| Formula | System | Method | Remark | Result |
|---|---|---|---|---|
| 6-atom Al cluster on the bare GaN(10-10) surface | lowest-energy flat-lying configuration | r2SCAN+rVV10 | the flat form isn't level | min. d(Al–Al), intracluster 2.63 Å; shortest distance to a surface N atom 1.89 Å; μ_spin(cluster), Hirshfeld 0.0 μB; adhesion energy of the cluster to the support, without cluster relaxation energy (positive = attractive) 13.84 eV |
| Al_3 cluster on α-Al2O3(0001) hydroxylated with 15.3 bridging OH per nm² | lowest-energy flat-lying configuration | r2SCAN+rVV10 | - | min. d(Al–Al), intracluster 2.57 Å; shortest distance to a surface O atom 2.02 Å; μ_spin(cluster), Hirshfeld 0.6 μB; adhesion energy of the cluster to the support, without cluster relaxation energy (positive = attractive) 1.94 eV |
| supported Al_2 cluster on Ru(0001) with a quarter-monolayer (2×2) adlayer of hcp-site O | lowest-energy flat-lying configuration | r2SCAN+rVV10 | the slab's magnetism may be an artefact | min. d(Al–Al), intracluster 2.61 Å; shortest distance to a surface O atom 1.83 Å; sum of the Bader charges of the cluster atoms 2.24 e; μ_spin(cluster), Hirshfeld 0.0 μB; adhesion energy of the cluster to the support, without cluster relaxation energy (positive = attractive) 6.56 eV |
| 4-atom aluminum cluster adsorbed on the hydrogen-passivated 4H-SiC(0001) surface (one H per outermost Si) | energetically preferred 3D or upright adsorption geometry | r2SCAN+rVV10 | - | min. d(Al–Al), intracluster 2.51 Å; shortest distance to a surface H atom 1.94 Å; sum of the Bader charges of the cluster atoms 0.15 e; μ_spin(cluster), Hirshfeld 0.0 μB; adhesion energy of the cluster to the support, without cluster relaxation energy (positive = attractive) 0.38 eV |